DFT results

Compound	System	Method	Remark	Shortest bond length Hf-O [Å]	Longest bond length Hf-O [Å]
HfO2(001) (monoclinic, aminated, 3.8 bridging NH2 + 3.8 bridging OH per nm²)	surface Hf atom (bonded to 6 O; 1.7 Å below the adsorbate-free surface's top heavy atom) beside reacted O3 (split into HO2 (with H from the slab, on Hf) and H2NO (with NH2 from the slab, with no bond to the surface)), surface coverage 0.95 nm⁻²	r2SCAN+rVV10	the surface is metastable, as it has a lower form; other products may be lower	1.98	2.21